Al5Ge (space group Cmmm), interstitial O
functional: r2SCAN meta-GGA
binding energy of a single interstitial O atom: 3.71 eV
volume occupied by a single inserted O atom: 9.7 Å³
change in total cell magnetisation on addition of one oxygen atom: 0.00 μ_B

tetragonal Ti8GaC4 (space group #87), oxygen interstitial
functional: DFT (PBEsol)
binding energy of a single interstitial O atom: 4.97 eV
volume occupied by a single inserted O atom: 0.4 Å³
change in total cell magnetisation on addition of one oxygen atom: 0.00 μ_B

MnNi5 (space group Cmmm), interstitial O
functional: r2SCAN meta-GGA
binding energy of a single interstitial O atom: 0.19 eV
volume occupied by a single inserted O atom: 10.5 Å³
change in total cell magnetisation on addition of one oxygen atom: 1.11 μ_B

Gd3FeO6 (space group Cmc21), interstitial O
functional: r2SCAN meta-GGA
binding energy of a single interstitial O atom: -0.62 eV
volume occupied by a single inserted O atom: 3.4 Å³
change in total cell magnetisation on addition of one oxygen atom: 2 μ_B

tetragonal Hg2Cd2ZnTe5 (space group #119), oxygen interstitial
functional: r2SCAN+rVV10
binding energy of a single interstitial O atom: 0.55 eV
volume occupied by a single inserted O atom: 7.8 Å³
change in total cell magnetisation on addition of one oxygen atom: 0.00 μ_B

tetragonal Ti4Ga2AlGe5 (space group #119), oxygen interstitial
functional: r2SCAN meta-GGA
binding energy of a single interstitial O atom: 2.37 eV
volume occupied by a single inserted O atom: 10.4 Å³
change in total cell magnetisation on addition of one oxygen atom: 0.00 μ_B

cubic Ta3Ga2N (space group #213), oxygen interstitial
functional: r2SCAN meta-GGA
binding energy of a single interstitial O atom: 1.40 eV
volume occupied by a single inserted O atom: 9.9 Å³
change in total cell magnetisation on addition of one oxygen atom: 0.00 μ_B

Ti5NbC4 (space group C2/m), interstitial O
functional: r2SCAN meta-GGA
binding energy of a single interstitial O atom: 6.25 eV
volume occupied by a single inserted O atom: -0.6 Å³
change in total cell magnetisation on addition of one oxygen atom: -1.71 μ_B

trigonal Nb2C (space group #164), oxygen interstitial
functional: r2SCAN meta-GGA
binding energy of a single interstitial O atom: 3.49 eV
volume occupied by a single inserted O atom: 1.5 Å³
change in total cell magnetisation on addition of one oxygen atom: 0.00 μ_B

orthorhombic Zr4AlC2 (space group #63), oxygen interstitial
functional: r2SCAN meta-GGA
binding energy of a single interstitial O atom: 4.59 eV
volume occupied by a single inserted O atom: 7.6 Å³
change in total cell magnetisation on addition of one oxygen atom: 0.00 μ_B

hexagonal Zr10Si3Sb3 (space group #189), oxygen interstitial
functional: r2SCAN meta-GGA
remark: in a cell of 16 atoms
binding energy of a single interstitial O atom: 5.64 eV
volume occupied by a single inserted O atom: -5.6 Å³

tetragonal YTaPt6 (space group #123), oxygen interstitial
functional: r2SCAN meta-GGA
binding energy of a single interstitial O atom: -0.06 eV
volume occupied by a single inserted O atom: 13.4 Å³
change in total cell magnetisation on addition of one oxygen atom: 0.00 μ_B